Computed values

We ran vdW-DF-cx on NiCuFe₂ (P4/mmm) and found that its density of electronic states g(E) within roughly 0.2 eV on either side of the Fermi level is 0.805 states/eV per atom, its average band velocity magnitude at E_F is 3.540 10⁵ m/s, its degree of spin polarisation around E_F is -55.32 % and its maximum spin magnetic moment on a single atom is 2.623 μ_B.